InCo6Ti5 (Cmmm) was studied in r2SCAN meta-GGA, where its atomic volume equals 13.6 A^3/atom.

Within r2SCAN meta-GGA, YScAl (Cmcm) is found to have an atomic volume of 24.1 A^3/atom.

Within r2SCAN meta-GGA, SnNiCuAgO4 (P2/m) is found to have an atomic volume of 12.6 A^3/atom.

AlAu2BS4 (I-4) was studied in r²SCAN+rVV10, where its atomic volume equals 18.1 A^3/atom.

Within r2SCAN meta-GGA, Gd2SiO5 (C2/c) is found to have an atomic volume of 13.9 A^3/atom.

MnBrF (Pmmn) was studied in r2SCAN meta-GGA, where its atomic volume equals 21.4 A^3/atom.

Within r2SCAN meta-GGA, Sc4C (P-3m1) is found to have an atomic volume of 21.0 A^3/atom.

In3CuSb2Te2 (P-4m2) was studied in r2SCAN meta-GGA, where its atomic volume equals 32.8 A^3/atom.